DFT results

Crystal & Case & Functional & Remark & Hf 4f7/2 BE (vs. E$_{vac}$ of the adsorbate-free surface, one-point calibration to experiment) [eV] \\
\hline
hydroxylated monoclinic HfO2(-111), with 2.3 terminal OH, 2.3 bridging OH and 2.3 H2O per nm² & surface Hf atom (bonded to 7 O, and to F of the adsorbate; 2.4 Å below the adsorbate-free surface's top heavy atom) beside reacted XeF2 (split into Xe (with no bond to the surface) and 2 × F (on Hf)), coverage 0.76 per nm² & r²SCAN ΔSCF on r²SCAN+rVV10 geometries & its lab check passed, but had no case like this; its calibration, in a metal, may not carry over; other products may be lower; less sure for a transition metal in a compound & 21.37 \\